Cu2Ni2Zn4SiGe in No. 10
functional: r2SCAN+rVV10
electronic density of states near the Fermi level (within about 0.4 eV): 0.255 states/eV per atom
energy relative to the composition-weighted average of CuNiZn2Ge and CuNiZn2Si in their P2/m forms: -1.264 meV atom⁻¹

MgPt5Ga in No. 123, As substituting for Ga, site fraction 1/4
functional: optB88-vdW
electronic density of states near the Fermi level (within about 0.4 eV): 0.707 states/eV per atom

Ru2RhCo3Al6 in P1
functional: HSE06
remark: doubtful: a missing or small moment may come from starting with too little spin, or none
electronic density of states near the Fermi level (within about 0.4 eV): 0.181 states/eV per atom

Ca2Pd3AuSi4 in P-4m2, In substituting for Au, 1 in 4
functional: r2SCAN
electronic density of states near the Fermi level (within about 0.4 eV): 0.419 states/eV per atom

MnAu2Al in No. 194
functional: r2SCAN+rVV10
electronic density of states near the Fermi level (within about 0.4 eV): 0.252 states/eV per atom
spin polarization P close to the Fermi level: -2.47 %
largest single-site spin moment (m_max): 4.400 μB

NbVSe4 in No. 12
functional: LDA
electronic density of states near the Fermi level (within about 0.4 eV): 0.593 states/eV per atom
spin polarization P close to the Fermi level: -8.99 %
largest single-site spin moment (m_max): 1.125 μB

austenite (iron)
functional: LDA
remark: doubtful
electronic density of states near the Fermi level (within about 0.4 eV): 1.577 states/eV per atom
largest single-site spin moment (m_max): 0.000 μB
expt.: ordered moment 0.7 μB (γ, for Fe, neutron diffraction)

La2PtGe3 in No. 25, Sr substituting for La (next to 8 Ge and 4 Pt), site fraction 1/8
functional: PBEsol
electronic density of states near the Fermi level (within about 0.4 eV): 0.462 states/eV per atom

1T-niobium disulfide
functional: rMGGAC
electronic density of states near the Fermi level (within about 0.4 eV): 0.526 states/eV per atom

Hf4Ru7Ge6 in No. 229, neutral Ru antisite on the Hf site, periodic cell with 34 atoms
functional: SG4
electronic density of states near the Fermi level (within about 0.4 eV): 0.699 states/eV per atom

pyrochlore Y2Mo2O7, Ca substituting for Y, site fraction 1/8
functional: HSE06
electronic density of states near the Fermi level (within about 0.4 eV): 0.017 states/eV per atom
total magnetic moment per cell: 15 μB
largest single-site spin moment (m_max): 1.297 μB

Au2AgIn2Sn in No. 115, Ni substituting for Au, site fraction 1/8
functional: HISS
electronic density of states near the Fermi level (within about 0.4 eV): 0.312 states/eV per atom